crystal, symmetry, case, functional, remark, result
monoclinic HfO2, P21/c, "pair made of Sn substituting for Hf and Ta substituting for Hf (Sn_Hf–Ta_Hf), total magnetization (μB): 1 for q = -2, 2 for q = -3", HISS, the pair isn't bound at some charges; the host also self-traps holes; such values missed their lab check, FWHM at 0 K of the luminescence from hole capture by a centre of charge -3 0.54 eV
diamond cubic Si, Fd-3m, "pair made of S at a substitutional site and Se at a substitutional site (S_Si–Se_Si), total magnetization (μB): 0 for q = +2, 1 for q = +1", HISS, such values missed their lab check, FWHM at 0 K of the luminescence from electron capture by a centre of charge +2 0.05 eV; FWHM at 0 K of the luminescence from hole capture by a centre of charge +1 0.06 eV